{"compound": "Ag2Te2O7(001)", "space_group": "Imma", "method": "r²SCAN", "E_surf [J m-2]": 0.82}
{"compound": "Al4SrO7(31-1)", "space_group": "C2/c", "method": "r²SCAN", "E_surf [J m-2]": 1.34}